DFT results

1. α-quartz germanium dioxide, Al_Ge-V_O complex, charge 0, spin 1/2, about C1 symmetry, nucleus: Ge with 4 O at 1.73 to 1.75 Å, 3.17 Å from the atom with the most spin: DD-PBE0 on HSE06 geometries e²qQ/h of ⁷³Ge 10.6 MHz, N↑ − N↓ in the atom's Voronoi cell 0.012 electrons